With DFT-r2SCAN, we obtain for a Zn atom (bonded to 5 O; to 4 O without the defect; 3.54 Å from the defect) at an O vacancy (charge +2; the missing O was bonded to 3 In and 1 Ga; nearest metals Ga at 2.1 Å, In at 2.4 Å, In at 2.4 Å, In at 2.6 Å and In at 3.1 Å) in reduced-density amorphous InGaZnO4 (ρ = 5.53 g cm⁻³) (remark: not checked against measurements; a learned potential made the glass; without the cell's charged background, about 0.2 eV higher per unit of positive charge; with the core hole its sign may differ) an initial-state chemical shift of the Zn 1s binding energy from its mean in the defect-free film of 0.09 eV and an initial-state Zn 1s core-level shift (CLS) from the same atom's binding energy in the pristine structure of 0.14 eV.